Calculated properties

compound  space group  system  functional  remark  result
monoclinic HfO2(010) between TiN(001) electrodes with 3.7 more O per nm²  -  O atom (bonded to 4 Hf at 2.12 to 2.33 Å; 2.5 Å from the defect's centre; 4.3 Å into the monoclinic HfO2(010) from the electrode's outer plane) at an O vacancy (2.0 Å into the monoclinic HfO2(010) from the electrode's outer plane) in a stack  PBEsol ΔSCF on r2SCAN geometries  atoms' shifts narrowly missed their lab check; one small model of the interface; a lower structure may be missing; the oxide's binding energies are probably too high  core-level O 1s binding energy (from the Fermi level, calibrated to one measured line) 531.10 eV
clean Cu(111) surface  -  reaction SiH3(NiPr2) → C6H16NSi* + H* (by C-H scission; SiH3(NiPr2) = (diisopropylamino)silane) at a full inhibitor layer of butanethiol (bound by BuSH → C4H9S* + ½ H2; 6.1 per nm²), less one molecule per cell,, 1.48 nm² slab cell, gas phase at 10 Pa  transition-state theory on optB88-vdW//r2SCAN+rVV10  not checked against measurements; with estimated vibrations  log10 of the rate constant of the reaction from the adsorbed state in s⁻¹ (250 °C) -15.2
Si dangling bond back-bonded to three C atoms near the interface of SiO2 on the polar (0001) and (000-1) faces of 4H-SiC  -  0.8 Å into the 4H-SiC from interface 1, the Si face, (0001), of 4H-SiC against SiO2, total charge 0, reaction: Si-H + HF → Si-F + H2  DFT-r2SCAN  one path at one site in one model; not checked against measurements  forward barrier 1.35 eV; reverse barrier 1.97 eV; reaction energy (final less initial state) -0.62 eV
isolated slab with 6 metal-atom layers built from bulk P21/c ZrO2 in the (001) orientation  -  +3% equibiaxial strain, adsorbate-free  r2SCAN+rVV10  not checked against measurements  mean cation Bader charge in cation layer 1 (counted from the surface, mean of both faces) 2.60 e; mean cation Bader charge in cation layer 2 (counted from the surface, mean of both faces) 2.66 e; mean cation Bader charge in cation layer 3 (counted from the surface, mean of both faces) 2.67 e
gaseous Ta(NtBu)(NEtMe)  -  name: (tert-butylimido)(ethylmethylamido)tantalum  ωB97M-V without VV10//ωB97X-D3(BJ)  not checked against measurements  mean static electronic polarizability 27.0 Å³
gaseous Co(SiH3)  -  name: (silyl)cobalt  r2SCAN-D4//ωB97X-D3(BJ)  not checked against measurements; the double hybrid and the other functionals disagree; a ground state's spin is unsure  adiabatic electron affinity 0.96 eV; anion vertical detachment energy 1.19 eV
amorphous In-Ga oxide (In:Ga = 1:5)  -  O atom (bonded to 2 In and 1 Ga; 3.25 Å from the defect) at interstitial H (charge +1; as a hydroxyl; nearest metals Ga at 2.4 Å, Ga at 2.6 Å, In at 2.7 Å, Ga at 2.9 Å and Ga at 3.6 Å)  DFT-r2SCAN  not checked against measurements; a learned potential made the glass; without the cell's charged background, about 0.2 eV higher per unit of positive charge; with the core hole its sign may differ  initial-state O 1s binding-energy shift (relative to its element's mean in the defect-free film) -0.21 eV; initial-state O 1s binding-energy shift (relative to the same atom without the defect) 0.08 eV
polar o-ZrO2 with 3.12% of the cations replaced by Be and 1.56% of the O sites left vacant as compensation  -  (001) thin film under +2% epitaxial strain, equal biaxial, one Zr31BeO63 SQS supercell, single-domain, Cartesian 1 along the longest lattice vector of the polar cell, 3 along +P with fluorite as the zero of polarization  r2SCAN+rVV10  not checked against measurements  elastic constant C44 74 GPa; elastic constant C55 39 GPa; elastic constant C66 88 GPa
amorphous Si3N4, surface groups: 4.3 NH2/nm² + 4.3 NH/nm²  -  (tert-butylimido)tris(dimethylamido)tantalum adsorbed, cell footprint 1.16 nm²  transition-state theory on optB88-vdW//r2SCAN+rVV10  not checked against measurements; crowded by its periodic images; one patch of a glass that a learned potential made; the slab has a lower form  Arrhenius activation energy of molecular desorption (250 °C) 1.25 eV; log10 of the rate constant of molecular desorption in s⁻¹ (150 °C) 4.4; log10 of the rate constant of molecular desorption in s⁻¹ (250 °C) 7.3; log10 of the rate constant of molecular desorption in s⁻¹ (350 °C) 9.2; log10 of the rate constant of molecular desorption in s⁻¹ (450 °C) 10.6
180° domain wall on the (010) plane of Pca2_1 HfO2  -  ε_biax = -1% in the plane ⊥ polar axis, tetragonal pattern kept, polar layers shifted by ½ cell  HSE06 on r2SCAN+rVV10 geometries  not checked against measurements  wall energy 375.6 mJ/m²; barrier for the whole wall to move one step (with oxygen staying in its cation tetrahedron) 89.9 mJ/m²
silicon-doped HfO2 in the polar Pca2_1 phase, Si on 6.25% of cation sites  -  (001) thin film under -1% epitaxial strain, equal biaxial, one Hf30Si2O64 SQS supercell, single-domain, Cartesian 1 along the longest lattice vector of the polar cell, 3 along +P with fluorite as the zero of polarization  r2SCAN+rVV10  not checked against measurements  elastic constant C44 89 GPa; elastic constant C55 67 GPa; elastic constant C66 115 GPa
C2H4(ads) → CH2CH(ads) + H(ads) on the Co(0001) surface  -  -  rev-vdW-DF2  -  C-H distance in the transition state (breaking bond) 1.67 Å; magnitude of the transition state's imaginary frequency (rigid slab) 823 cm-1; net Bader charge on the adsorbate in the transition state -0.53 e; zero-point correction to the forward barrier -0.15 eV
Ta(NH2)F5* → Ta(HF)(NH)F4* on the N-terminated ε-TaN(10-11) surface  -  -  harmonic transition-state theory on RPBE//rev-vdW-DF2  a bond is so stretched that an adsorbate may be little more than its pieces; the barrier may be far too high, as the path may not begin at the reactant's lowest pose; only an estimate, as no saddle converged  log10 of the forward rate constant in s⁻¹ (200 °C) 4.1; log10 of the forward rate constant in s⁻¹ (300 °C) 5.7; log10 of the forward rate constant in s⁻¹ (400 °C) 6.7; log10 of the backward rate constant in s⁻¹ (300 °C) 5.3
reaction SiCH3* + H* → CH4* + Si* on Ru/Si-terminated CsCl-type RuSi(110)  -  -  r2SCAN+rVV10//rev-vdW-DF2  not checked against measurements  reaction energy (each species adsorbed separately) 0.65 eV
gas-phase reaction HfCl4 + Si(NH2)(OSiH3)3 → Hf(NH2)Cl3 + SiCl(OSiH3)3  -  second reactant: a molecular model of an amino group on oxide; surface modeled: silicon oxynitride  transition-state theory with Eckart tunneling on ωB97M-V//ωB97X-D3(BJ)  not checked against measurements; the pair has a much lower bound form, so the molecule may stay on the site instead; another of the model's groups binds in the highest saddle, which may lie too low; overstated, as the saddle lies below the reactants  log10 of the reaction probability per collision (100 °C, high-pressure limit) -8.3; log10 of the reaction probability per collision (200 °C, high-pressure limit) -8.3; log10 of the reaction probability per collision (300 °C, high-pressure limit) -8.3; log10 of the reaction probability per collision (400 °C, high-pressure limit) -8.2
GaN(0001) with adsorbed H  -  neutral C atom on N's site, H-covered to 0.75 monolayer, 1.05 nm² periodic surface cell  rev-vdW-DF2//r2SCAN+rVV10  r2SCAN+rVV10 missed its lab check; the polar slab has an unscreened field  segregation energy from the sixth atomic layer to the second atomic layer (negative if favourable) -0.24 eV; segregation energy from the sixth atomic layer to the fourth atomic layer (negative if favourable) -0.09 eV
polar orthorhombic (Pca21) ZrO2 with Y on 6.25% of the cation sites, compensating vacancies on 1.56% of the O sites and uncompensated vacancies on 1.56% of the O sites  -  stress-free, one quasi-random Zr30Y2O62 cell  DFT-PBEsol  not checked against measurements  Hill bulk modulus 200 GPa; Hill shear modulus 91 GPa
gaseous IrH3⁻  -  anion of: iridium trihydride  ωB97M-V//ωB97X-D3(BJ)  -  ground-state spin multiplicity 2
gas-phase reaction CoCp(CO)(thf) → CoCp(CO) + THF  -  thf: tetrahydrofuran  PBE0-D3(BJ)  a ground state's spin is unsure  Co-O distance to the leaving ligand in the reactant 2.180 Å; total Wiberg-Mayer bond order to the leaving ligand 0.16; relaxed force constant of the bond that breaks 41 N/m; Bader charge on the leaving ligand in the reactant 0.03 e; electronic dissociation energy to unrelaxed fragments 51 kJ/mol
4H-SiC(0001), with one OH on each top Si atom  -  reaction O-H* + HfCl4 → O-HfCl3* + HCl, 0.98 nm² cell, gas at 10 Pa  transition-state theory on HSE06-D3(BJ)//r2SCAN+rVV10  r2SCAN+rVV10 missed its lab check on sticking probabilities; an unconfirmed saddle; on the hexagonally stacked one of this polytype's two terraces; with estimated vibrations  Arrhenius activation energy of the reaction from the adsorbed state (250 °C) 0.40 eV; log10 of the rate constant of the reaction from the adsorbed state in s⁻¹ (250 °C) 10.1; log10 of the reverse rate constant in s⁻¹ (250 °C) 5.1; log10 of the reaction probability per collision (250 °C) 0.0
cubic iridium (Ir)  Fm-3m, no. 225  free-standing (111) nanofilm (thickness 3.11 nm), 14 layers of atoms, upper face decorated with ordered hydrogen adatoms at an areal density of 7.8 nm⁻²  RPBE on rescaled r2SCAN geometries  not checked against measurements  adsorption energy per H atom (against ½ H2, negative if bound, without zero-point energy) -0.34 eV
the aqueous conversion of [FeF(OH)(H2O)4]⁺ (octahedral, sextet) to [FeF(OH)(H2O)3]⁺ (trigonal bipyramidal, sextet)  -  balanced by liquid water  PBE0-D3(BJ)/SMD//B3LYP-D4 with no outer waters  not checked against measurements  standard Gibbs energy change at 25 °C 15.5 kJ/mol
low-density amorphous InGaZnO4 (5.24 g/cm³)  -  O atom (bonded to 1 In and 2 Ga; 3.87 Å from the defect) at interstitial H (charge -1; as a hydroxyl; nearest metals Zn at 2.5 Å, In at 2.7 Å, In at 2.7 Å, Zn at 3.1 Å and In at 3.3 Å)  DFT-r2SCAN  such values missed their lab check; a learned potential made the glass; it may ionize in a larger cell; metals trap two of the electrons, and in HSE06 such forms are almost never as stable as charge +1; includes a lasting rearrangement of the glass  quadrupole coupling C_Q of ¹⁷O 4.88 MHz; field-gradient asymmetry η 0.72
gaseous AlMe(OiPr)⁺  -  singlet, cation of: isopropoxo(methyl)aluminium  ωB97X-D3(BJ)  -  Al-C distance (center to ligand) 1.902 Å; Al-O distance 1.597 Å; C-Al-O angle 179 degrees
surface-bound SiBr2Cl on silicon-terminated Mo5Si3(110)  -  -  RPBE//rev-vdW-DF2  the same calculation in rev-vdW-DF2 missed its lab check  formation energy (against HCl(g), SiH4(g), HBr(g) and H2(g)) -2.24 eV
clean Ru(0001) surface  -  reaction SiMe3(OMe) → C4H11OSi* + H* (by C-H scission; SiMe3(OMe) = methoxytrimethylsilane), cell footprint 1.01 nm²  rev-vdW-DF2//r2SCAN+rVV10  not checked against measurements  reaction energy (from the separated reactants to the adsorbed products, with the surface annealed) -1.46 eV
O adatom on the Si-terminated Mo3Si(110) surface  -  1.5 O/nm², most stable site  rev-vdW-DF2  this method missed its lab check on pure metals  adsorption energy (O taken from gaseous H2O minus H2, negative if exothermic) -0.69 eV
lead interstitial in amorphous Si3N4  -  E_F = (E_VBM + E_CBM)/2  DFT-r2SCAN  not checked against measurements; a learned potential made the glass; no lower charge was tried; the guest binds to a flaw of the glass in some cells  most stable charge state 0.00 e
one Cr atom on a free-standing 1H-MoTe2 monolayer with a top-bottom Te vacancy pair at the closest possible separation  -  at the energy maximum along the penetration reaction coordinate  r2SCAN+rVV10  -  distance from the sheet's mid-plane 1.65 Å; Bader charge of Cr 0.59 e; Hirshfeld moment of Cr 3.33 μB; net spin moment 2 μB; shortest Cr-Mo distance 2.35 Å; shortest Cr-Te distance 2.65 Å
clean TiN(100)  -  reaction Mo(cht)(CO)3 → C10H7MoO3* + H* (by C-H scission, on the surface's metal atoms; Mo(cht)(CO)3 = tricarbonyl(cycloheptatriene)molybdenum) at a full inhibitor layer of butylphosphonic acid (bound by BuPO3H2 → PC4H10O3* + ½ H2; 5.6 per nm²), 1.78 nm² slab cell, gas phase at 10 Pa  transition-state theory on r2SCAN+rVV10  not checked against measurements; a surface atom is drawn up, over an unknown barrier; from a constrained structure, not a true saddle; its electronic state is in doubt; with estimated vibrations  log10 of the prefactor of the reaction from the adsorbed state in s⁻¹ (250 °C) 10.8; log10 of the rate constant of the reaction from the adsorbed state in s⁻¹ (250 °C) -82.1
the gas-phase silylation SnCl4 + SiH2Cl2 → Sn(SiHCl2)Cl3 + HCl  -  -  ωB97X-D3(BJ)  -  activation entropy at 298 K and 1 bar (from separated reactants, singlet path) -147.7 J/(mol K); zero-point contribution to the activation enthalpy (from separated reactants, singlet path) -7.3 kJ/mol
the gas-phase ligand exchange B(CH3)3 + AlH3 → BH(CH3)2 + AlH2(CH3)  -  -  r2SCAN-D4//ωB97X-D3(BJ)  not checked against measurements  reaction enthalpy at 298 K 6.9 kJ/mol